* Au3GaMg4 (P4/mmm, No. 123): rVV10 (remark: doubtful: it includes the strain energy of another functional's geometry) enthalpy of formation -0.49 eV per atom
* AlGa2In2P5 (Imm2, No. 44): r2SCAN+D3(BJ)-ATM enthalpy of formation -0.49 eV per atom